crystal; symmetry; system; functional; remark; energy relative to the ferromagnetic start [meV per Co atom]
LaCoO₃ (lanthanum cobaltate); Imma; no spin; PBE+U; doubtful: it includes the strain energy of another functional's geometry; 23.70